Computed values

C6H17GeN3S3 (P-1); r²SCAN+rVV10; bulk modulus K: 16 GPa